Calculations on La2 P4 Pd1 Pt3 (space group P-4m2) with r²SCAN yield a states at the Fermi level of 0.26 per eV per atom.
With r²SCAN, we obtain for Al4 Ir1 Pd1 Y2 (space group Amm2) a states at the Fermi level of 0.58 per eV per atom.
With r²SCAN+rVV10, we obtain for Y5Te6 (space group C2/m) a states at the Fermi level of 0.44 per eV per atom.
Calculations on Ba5 Ge3 (space group P4/ncc) with r²SCAN yield a states at the Fermi level of 0.17 per eV per atom.
With r²SCAN, we obtain for B2 La1 O6 Sr1 (space group C2/c) a states at the Fermi level of 0.22 per eV per atom.
Calculations on ZrTiNb14 (space group Cmmm) with r²SCAN yield a states at the Fermi level of 1.48 per eV per atom.
With r²SCAN+rVV10, we obtain for Au2 Rb2 Te4 U1 (space group C2/m) a states at the Fermi level of 0.27 per eV per atom.
Calculations on Co1 Mn1 P2 Sc1 (space group I-4m2) with r²SCAN yield a states at the Fermi level of 0.47 per eV per atom.